Ru1 Si1 (Pm-3m, cubic), one B atom captured by the Ru monovacancy / RPBE on rescaled r²SCAN geometries (remark: not checked against measurements) / log10 of the vacancy-to-host-atom ratio at which half of the boron is trapped at 100 °C -10.0 / log10 of the vacancy-to-host-atom ratio at which half of the boron is trapped at 400 °C -6.1 / log10 of the vacancy-to-host-atom ratio at which half of the boron is trapped at 800 °C -4.3